DFT results

Calculations on the (11$\bar{2}$0) surface plane of trigonal Mn$_2$SnF$_6$ (space group No. 162) (thickness t = 11.1 Å) with HSE03 yield a calculated band gap of 4.24 eV.